Calculated properties

crystal  symmetry  case  theory  lattice contribution to the thermal conductivity parallel to a [W m-1 K-1]  b-axis lattice thermal conductivity [W m-1 K-1]  lattice thermal conductivity along [001] [W m-1 K-1]
Y4Zr3O12  P-1  at 300 K  r²SCAN  6.4  7.2  5.4